{"formula": "gaseous RuO2(SiH3O)2", "xc": "ωB97M-V//ωB97X-D3(BJ)", "energy of the triplet relative to the singlet [kJ/mol]": 35.0}
{"formula": "amorphous In-Ga-Zn oxide (In:Ga:Zn = 2:1:1)", "case": "O atom (bonded to 2 In and 1 Zn at 2.01 to 2.14 Å), defect-free, quenched sample 6", "xc": "LAK on r2SCAN geometries", "remark": "such values missed their lab check; a learned potential made the glass", "quadrupole coupling C_Q of ¹⁷O [MHz]": -3.32}
{"formula": "single Zn atom on freestanding 1T-TiS2 monolayer with two S vacancies at nearest sites on opposite faces", "xc": "rev-vdW-DF2 on r2SCAN+rVV10 geometries", "remark": "not checked against measurements; the empty opening is metastable", "barrier to pass through the sheet from where it lands [eV]": 0.81}
{"formula": "a-InGaZnO4 model prepared by cooling at 270 K/ps", "case": "O atom (bonded to 3 In and 1 Ga; 2.95 Å from the defect) at interstitial H (charge +1; as a hydroxyl; nearest metals Ga at 2.3 Å, In at 2.5 Å, Ga at 2.5 Å, Zn at 2.6 Å and Ga at 2.7 Å)", "xc": "r2SCAN", "remark": "not checked against measurements; a learned potential made the glass; without the cell's charged background, about 0.2 eV higher per unit of positive charge; with the core hole its sign may differ", "initial-state O 1s binding-energy shift (relative to its element's mean in the defect-free film) [eV]": 0.54, "initial-state O 1s binding-energy shift (relative to the same atom without the defect) [eV]": 0.09}
{"formula": "bare Rh(111) surface", "case": "C atom (bonded to 3 H and N; one of 6 alike) of intact adsorbed ZrCp(NMe2)3, 1.01 nm⁻² coverage", "xc": "RPBE ΔSCF on r2SCAN+rVV10 geometries", "remark": "its lab check passed, but had no case like this", "core-level C 1s binding energy (from the Fermi level, calibrated to one measured line) [eV]": 285.36}
{"formula": "the reaction SiHCH3* → CH3* + SiH* on Co/Si-terminated CoSi(100)", "xc": "RPBE//rev-vdW-DF2", "activation barrier from the adsorbed reactant [eV]": 1.09}
{"formula": "originally bare GaN(10-10) in which 1.0 N per nm² were replaced by 3 Cl apiece", "case": "removal of one surface atom as GaCl3(g), 0.99 nm² supercell", "xc": "RPBE//r2SCAN+rVV10", "remark": "not checked against measurements; an upper bound", "removal energy (at the easiest site found, with any ligands taken from the surface) [eV]": 3.52}
{"formula": "aluminum–potassium neutral-atom pair in isolation", "case": "lowest electronic state found, interaction energy divided by the bare nuclear Coulomb repulsion", "xc": "scalar-relativistic r2SCAN", "remark": "not checked against measurements", "screening function (1.5 Å apart)": 0.00509, "screening function (1.6 Å apart)": 0.00387, "screening function (1.8 Å apart)": 0.00228, "screening function (2 Å apart)": 0.00131, "screening function (2.2 Å apart)": 0.000665, "screening function (2.4 Å apart)": 0.000221}
{"formula": "α-quartz SiO2(0001) with 9.7 geminal silanols per nm²", "case": "etch step (*O)2SiF2 + CH2F2(g) → (*O)SiF3 + *OCH2F (CH2F2 breaking the Si-O back bond), 1.44 nm² cell", "xc": "r2SCAN+rVV10", "remark": "this method missed its lab check on barriers; a lower path may exist", "activation barrier (from the adsorbed state) [eV]": 3.00, "transition-state energy (relative to the separated reactants) [eV]": 2.61, "reverse barrier [eV]": 1.41}
{"formula": "anatase TiO2(101) without adsorbates", "case": "etch step CH3F(g) → CH3 (on 1 O) + F (on 1 Ti) (CH3F breaking its C-F bond), 1.16 nm² supercell", "xc": "HSE06-D3(BJ)//r2SCAN+rVV10", "remark": "not checked against measurements", "activation barrier (from the adsorbed state) [eV]": 1.77, "transition-state energy (relative to the separated reactants) [eV]": 1.19, "reverse barrier [eV]": 2.42}
{"formula": "O3(ads) → O2(ads) + O(ads) on the Cu(111) surface", "xc": "rev-vdW-DF2", "remark": "not checked against measurements", "reaction energy (each species adsorbed separately) [eV]": -1.63}
{"formula": "CHCHO(ads) → HCO(ads) + CH(ads) on Ru(10-15)", "xc": "rev-vdW-DF2", "remark": "not checked against measurements", "reaction energy (each species adsorbed separately) [eV]": -0.46}